Simulation summary

According to r2SCAN, Rh (#225) (constant hydrostatic P = 4 GPa, tension ∥ [100], other σij relaxed, σ and ε referenced to the state under P alone) (remark: run without spin, though a magnetic state lies lower at the highest stress; past the first instability in r2SCAN) has a true tensile stress (at 12.5% tensile strain) of 32.2 GPa, a true tensile stress (at 15% tensile strain) of 34.6 GPa, a true tensile stress (at 17.5% tensile strain) of 35.8 GPa, a true tensile stress (at 20% tensile strain) of 36.7 GPa, a true tensile stress (at 22.5% tensile strain) of 37.7 GPa and a true tensile stress (at 25% tensile strain) of 38.6 GPa.
At the HSE06-D3(BJ)//r²SCAN+rVV10 level, the reaction OH* + pyrrole → NC4H4* + H2O on amorphous SiO2 with 4.1×10¹⁴ OH/cm² (1.45 nm² supercell) (remark: r2SCAN+rVV10 missed its lab check on barriers; an approximate top, which may be no true saddle; one patch of a glass that a learned potential made; the slab has a lower form) shows a transition-state energy (relative to the separated reactants) of 0.82 eV.
At the r²SCAN+rVV10 level, a wurtzite AlN (0001) film sandwiched between short-circuited SrO-terminated SrIrO3(001) electrodes (8-cation-layer film, SrIrO3 (cubic perovskite) strained to the film lattice, abrupt monodomain model) (remark: not checked against measurements; an electrode reconstructed; carriers spilled into the film in r2SCAN+rVV10, so barriers and fields reflect a pinned band edge, not the interface) shows an out-of-plane polarization in the film's middle as a share of the bulk's of 93 %.
At the r²SCAN+rVV10 level, a C atom (bonded to 3 H and N; C-N 1.41 Å; one of 2 alike) of intact adsorbed SiMe2(NMe2)2 on Ru(0001)-(2×2) with 0.25 ML of O in hcp sites (coverage 0.99 × 10¹⁴ cm⁻²) shows a shortest bond length C-H of 1.09 Å, a longest bond length C-H of 1.16 Å and a height above the adsorbate-free surface's top heavy atom of 1.8 Å.
According to PBE0-D3(BJ)//ωB97X-D3(BJ), the gas-phase protolysis Pt(MeCp)(CH3)3 + HI → Pt(MeCp)(CH3)2I + CH4 (remark: the same calculation in ωB97M-V missed its lab check on transition metals' reaction enthalpies) has a reaction enthalpy at 298 K of -122.0 kJ/mol.
At the PBEsol level, interstitial B in AsGa (most stable configuration on the diffusion path) (remark: a rival form or path lies close; the same calculation in r2SCAN missed its lab check) shows a relaxation volume (charge -1, Fermi level at the valence band top) of 10.2 Å³ and a relaxation volume (charge -1, Fermi level at the conduction band bottom) of -6.9 Å³.
According to r2SCAN, monoclinic (P21/c) Hf0.5Zr0.5O2 with La on 6.25% of the cation sites and compensating vacancies on 1.56% of the O sites (stress-free, one quasi-random Hf15Zr15La2O63 cell) (remark: not checked against measurements) has an energy relative to the polar Pca21 phase of -26.1 meV per formula unit.
According to transition-state theory on r²SCAN+rVV10, the etch step *WF4 + *F → WF5(g) (the W is an adatom, and takes F from the terrace) on W(110) with 0.9 F per nm² on its terrace (1.13 nm² cell) (remark: not checked against measurements; a higher saddle may lie on the way; the products lie above the transition state) has a log10 of the rate constant of crossing the barrier in s⁻¹ (25 °C) of -1.9, a log10 of the rate constant of crossing the barrier in s⁻¹ (250 °C) of 4.0 and a log10 of the rate constant of crossing the barrier in s⁻¹ (600 °C) of 7.2.
According to optB88-vdW//rev-vdW-DF2, the reaction CH3CHOH* → CH3CHO* + H* on Cu(111) (remark: not checked against measurements) has a reaction energy (each species adsorbed separately) of -0.31 eV.
At the PBEsol on r²SCAN+rVV10 geometries level, a freestanding polar orthorhombic (Pmn2_1) HfO2 (101) slab with 6 cation layers (indexed on a 3.4 × 5.1 × 3.8 Å cell, 1×2 cell, with 1 × (O²⁻ added on the positive face and O²⁻ taken off on the negative face) per 52 Å² cell) (remark: not checked against measurements; includes the effect of the field from its faces' net charge; it may have no barrier to the lower form; only metastable) shows an excess energy per surface area (mean of both faces, relative to the crystal) of 1.800 J/m² and an energy relative to the bulk monoclinic (P21/c) phase of 604.4 meV per cation.
At the harmonic transition-state theory on rev-vdW-DF2 level, the elementary step Si(CH3)2(OH)* + * → Si(CH3)(OH)* + CH3* on Mo(110) (remark: this method missed its lab check on barriers) shows a log10 of the forward rate constant in s⁻¹ (200 °C) of 7.4, a log10 of the forward rate constant in s⁻¹ (300 °C) of 8.3, a log10 of the forward rate constant in s⁻¹ (400 °C) of 9.0 and a log10 of the backward rate constant in s⁻¹ (300 °C, per site at unit coverages) of 4.6.
At the PBEsol ΔSCF on r²SCAN geometries level, interstitial H adjacent to a substitutional S dopant in cubic diamond (C) (charge +1, atom: C with 3 C at 1.51 to 1.56 Å and 1 S at 1.71 Å, 1.7 Å from the defect) (remark: such values missed their lab check) shows a core-level C 1s binding-energy shift (relative to the perfect crystal) of 0.96 eV.
At the DD-PBE0 on HSE06 geometries level, a substitutional N dopant adjacent to a substitutional B dopant in Si (charge -1, spin 1/2, about C3v symmetry, nucleus: Si with 4 Si at 2.35 to 2.36 Å, 8.13 Å from the atom with the most spin, mean of 3 alike) (remark: sensitive to the k-mesh) shows a net spin on the atom (in its Voronoi cell) of 0.004 electrons.
According to B2GP-PLYP-D3(BJ)//ωB97X-D3(BJ), the gas-phase DI process e⁻ + FeF(CO)2 → 2e⁻ + FeF(CO)⁺ + CO (remark: not checked against measurements; a ground state's spin is unsure; spin-contaminated) has a thermochemical threshold energy at 0 K of 8.46 eV.
According to r²SCAN+rVV10, a full inhibitor layer of benzoic acid (bound by PhCOOH + NH2* → C7H5O2* + NH3) on a-Si3N4 with an areal density of 4.3 per nm² for NH2 and 4.3 per nm² for NH (grafting density 4.3 molecules/nm², 1.16 nm² simulation cell) (remark: one patch of a glass that a learned potential made; the slab has a lower form) has a highest occupied level of the slab (relative to vacuum) of -4.66 eV and a lowest unoccupied level of the slab (relative to vacuum) of -1.83 eV.
At the r2SCAN level, an In atom (bonded to 5 O; 2.61 Å from the defect) at interstitial H (charge -1; as a hydroxyl; nearest metals Ga at 2.4 Å, In at 2.5 Å, In at 2.6 Å, In at 2.8 Å and Ga at 3.0 Å) in amorphous InGaZnO4 of low density (4.75 g/cm³) (remark: not checked against measurements; a learned potential made the glass; it may ionize in a larger cell; metals trap two of the electrons, and in HSE06 such forms are almost never as stable as charge +1; without the cell's charged background, about 0.2 eV higher per unit of positive charge; with the core hole its sign may differ) shows an initial-state In 1s binding-energy shift (relative to its element's mean in the defect-free film) of -0.25 eV and an initial-state In 1s binding-energy shift (relative to the same atom without the defect) of -0.34 eV.